DFT results

| Crystal | System | Theory | Remark | Result |
|---|---|---|---|---|
| OH-terminated α-quartz SiO2(0001) (9.7 geminal silanols/nm²) | etch step (*O)SiF3 + HCl(g) → *OH + SiClF3(g) (HCl breaking the last Si-O back bond; once the site has reacted with 1 HF), 1.44 nm² surface cell | ωB97M-V//r²SCAN+rVV10 | r2SCAN+rVV10 missed its lab check on barriers | activation barrier (from the adsorbed state) 1.58 eV; transition-state energy (relative to the separated reactants) 1.38 eV; reverse barrier (from the adsorbed products) 1.45 eV; overall barrier (largest rise from any state to a later one, desorption included) 1.58 eV |
| a-Si3N4 surface bearing 4.3 NH2 groups and 4.3 NH groups per nm² | reaction SiMe2Cl2 → SiC2H6Cl* + Cl* (SiMe2Cl2 = dichlorodimethylsilane), 1.16 nm² supercell | ωB97M-V//r²SCAN+rVV10 | r2SCAN+rVV10 missed its lab check on barriers; its edge-sharing tetrahedra may be unusually reactive; one patch of a glass that a learned potential made; the slab has a lower form | activation barrier (from the adsorbed state) 0.90 eV; transition-state energy (relative to the separated reactants) 0.20 eV |
| H/Si(001)-(2×1), H-covered everywhere but the reaction site | reaction SiH2Cl2(g) → SiHCl2* + H* (dissociative adsorption; SiHCl2 goes to the Ge atom and H to the Si atom) at the two atoms of one dimer (bare Si and bare Ge), 2.36 nm² surface cell | r²SCAN+rVV10 | this method missed its lab check on barriers | activation barrier (from the adsorbed state) 0.18 eV; transition-state energy (relative to the separated reactants) -0.21 eV; reverse barrier 2.01 eV; overall barrier (largest rise from any state to a later one) 0.18 eV |
| Si(100)-2×1:H, with a single H on every dimer atom | reaction Si-H* + HfCp2Me2 → Si-Me* + HfH(C5H5)2Me (HfCp2Me2 = bis(cyclopentadienyl)dimethylhafnium), 1.18 nm² supercell | HSE06-D3(BJ)//r²SCAN+rVV10 | r2SCAN+rVV10 missed its lab check on barriers | activation barrier (from the adsorbed state) 1.01 eV; transition-state energy (relative to the separated reactants) 0.32 eV |
| clean Si(001)-(2×1) under +3.0% biaxial strain | reaction P (adatom) + Si (top layer) → P (top layer) + Si (adatom) (an adatom's exchange into the top layer), 2.51 nm² surface cell | r²SCAN+rVV10 | not checked against measurements; a bare dimer is flat rather than buckled in some state; a structure isn't fully relaxed; its electronic state is in doubt; on this stretched face a flat dimer may be lower | activation barrier 1.10 eV; reverse barrier 1.40 eV |
| a-Al2O3 with a surface OH coverage of 7.2 per nm² | reaction C6H5S* + H* → PhSH at a full inhibitor layer of benzenethiol (bound by PhSH + OH* → C6H5S* + H2O; 2.7 per nm²), 1.11 nm² supercell | ωB97M-V//r²SCAN+rVV10 | r2SCAN+rVV10 missed its lab check on layers' densities and losses; one patch of a glass that a learned potential made; the reference surface relaxed to a lower form; the slab has a lower form | activation barrier 0.44 eV; reaction energy (to the adsorbed products) -0.15 eV |
| H-passivated GaN(000-1) | reaction H(g) + H* → H2(g) (abstraction by a radical) at a surface N atom, 3/4 ML H, 1.05 nm² supercell | RPBE//r²SCAN+rVV10 | r2SCAN+rVV10 missed its lab check on barriers | activation barrier (from the adsorbed state) 0.22 eV; transition-state energy (relative to the separated reactants) 0.28 eV; reverse barrier (from the adsorbed products) 0.29 eV; overall barrier (largest rise from any state to a later one, desorption included) 0.28 eV |
| bare Mo(110) | reaction BuNH2 → C4H10N* + H* (by N-H scission; BuNH2 = butylamine), 1.12 nm² cell | r²SCAN+rVV10 | this method missed its lab check on barriers | activation barrier (from the adsorbed state) 0.79 eV; transition-state energy (relative to the separated reactants) -0.87 eV |